Computed values

PBEsol at r2SCAN's lattice predicts that Hᵢ-V_O in tetragonal SrTiO₃ (charge +1, Cs but nearly C2v symmetry, local vibrational mode: the 3rd highest of 3, a bend or wag of H across its bonds to Ti and Ti) (remark: the perfect host has unstable modes in r2SCAN; the H fills the vacancy; may lie within the host's longitudinal optical band) has a harmonic wavenumber for a supercell of 70 lattice sites with single-k-point sampling of 820 cm⁻¹.
r2SCAN+rVV10 gives the band of the Si-Si stretch of SiH3 bonded to Si (mixed with the motion of the slab's own bonds; 2 modes per cell) at the reacting site after the step Si2H6(g) → SiH3* + SiH3* (at the two atoms of one dimer (bare Si and bare Si)) on otherwise H-terminated Si₀.₇₅Ge₀.₂₅(001)-(2×1) (slab model with a cell area of 2.4 nm²) (remark: the product may have lower forms) an intensity-weighted ⟨ν̃_harm⟩ of 465 cm⁻¹ and a harmonic wavenumber after deuteration (H → D) of 462 cm⁻¹.
r2SCAN gives F_O-C_O in sapphire (Al₂O₃) (charge -3, C1 symmetry, local vibrational mode: the highest of 2) (remark: its lab check passed, but had no case like this) a ν_harm of 1005 cm⁻¹, a harmonic wavenumber for a supercell of 80 lattice sites with single-k-point sampling of 1011 cm⁻¹ and a harmonic vibrational wavenumber after ¹²C → ¹³C isotopic substitution of the defect's C of 973 cm⁻¹.
r2SCAN gives Sc_Hf-C_O in ferroelectric orthorhombic HfO₂ (charge +3, at a 3-fold site of O, C1 symmetry, local vibrational mode: the highest of 3) (remark: its lab check passed, but had no case like this) a ν_harm of 1302 cm⁻¹, a harmonic vibrational wavenumber after ¹²C → ¹³C isotopic substitution of the defect's C of 1270 cm⁻¹ and a harmonic vibrational frequency with ¹⁸O substituted for ¹⁶O at an O site 1.31 Å from the defect C atom of 1283 cm⁻¹.
PBEsol at r2SCAN's lattice gives Si_Ga-Mn_Ga in GaN (charge +1, Cs symmetry, local vibrational mode: the highest of 8, mainly a stretch of N-Si) a ν_harm of 780 cm⁻¹.
r2SCAN+rVV10 gives a loss peak (mostly the Si-H stretch of SiH3 bonded to O; the higher in wavenumber of 2 such) in the infrared difference spectrum (after less before, reacting groups only, field normal to the surface, 20 cm-1 line width) of the step O-H* + O-SiH3* → (O)2SiH2* + H2 (earlier: SiH3(NiPr2) binds at O-H and loses NiPr2 as HNiPr2) on a-InGaZnO₄ with 6.9 surface OH sites per nm² (slab model with a cell area of 1.2 nm²) (remark: such values missed their lab check in r2SCAN+rVV10; one small patch, and a learned potential made the glass; the product may have lower forms) a ν̃_harm of 2234 cm⁻¹.
r2SCAN gives Hᵢ-Mg_Al in AlN (charge 0, Cs symmetry, local vibrational mode: the highest of 3, mainly a stretch of N-H) a ν_harm of 3245 cm⁻¹, a harmonic wavenumber with deuterium substituted for the hydrogen atom of the defect of 2369 cm⁻¹ and a harmonic vibrational frequency with one ¹⁴N atom 1.03 Å from the defect's H replaced by ¹⁵N of 3238 cm⁻¹.
r2SCAN predicts that Sc_Hf-C_O in ordered Hf₀.₅Zr₀.₅O₂ in Pc, No. 7 (polar orthorhombic phase, Hf and Zr in alternate (001) planes, charge +2, at a 3-fold site of O, C1 symmetry, local vibrational mode: the 2nd highest of 2, mainly a stretch of O-C) (remark: its lab check passed, but had no case like this) has a ν_harm of 903 cm⁻¹, a harmonic vibrational wavenumber after ¹²C → ¹³C isotopic substitution of the defect's C of 881 cm⁻¹ and a harmonic vibrational frequency with ¹⁸O substituted for ¹⁶O at an O site 1.42 Å from the defect C atom of 888 cm⁻¹.